[r2SCAN with spin–orbit coupling] tetragonal Ni₉Al₂Te (P4/mmm, no. 123): MAE/V = 0.058 MJ/m³, MAE = 0.0063 meV per magnetic atom
[r2SCAN+U] monoclinic Ca₂CrNbO₆ (P2₁/c, no. 14): energy of the lowest competing magnetic order relative to the lowest altermagnetic order = 0.2 meV per magnetic atom